compound	space group	case	method	energy width W of the d bands nearest the Fermi level [eV]	largest transfer integral within the frontier d-band manifold [eV]	energy spread of the frontier d-orbital levels [eV]
2H-NbSe2	P63/mmc	bands: r2scan	r2SCAN	5.34	0.847	2.25
O2V	Pca21, #29	bands: r2scan	r2SCAN	2.18	0.327	0.54